r²SCAN gives a molybdenum-for-titanium substitution in L12 titanium trialuminide (Pm-3m) (1 in 8) a cell parameter a of 3.949 Å, a mean dopant-site bond length (CN = 12) of 2.787 Å and a change in average atomic volume of -0.524 %.
HSE gives a chromium-for-molybdenum substitution (site 2 of 2) in copper molybdenum oxide (Cu3Mo2O9) (P-1) (1 in 4) a cell parameter a of 7.271 Å, a lattice parameter b of 8.059 Å, a unit-cell parameter c of 8.236 Å, a mean dopant-site bond length (CN = 4) of 1.630 Å and a change in average atomic volume of -1.638 %.
r²SCAN predicts that indium gallium aluminum phosphide (In2Ga3Al3P8) (Pm) has a cell parameter a of 6.834 Å, a lattice parameter b of 3.938 Å and a unit-cell parameter c of 13.07 Å.
r²SCAN gives a zinc-for-aluminum substitution (site 2 of 3) in ordered In0.4Al0.6P (Cm) (1 in 9) a cell parameter a of 13.24 Å, a lattice parameter b of 3.973 Å, a unit-cell parameter c of 9.757 Å, a mean dopant-site bond length (CN = 4) of 2.383 Å and a change in average atomic volume of -0.202 %.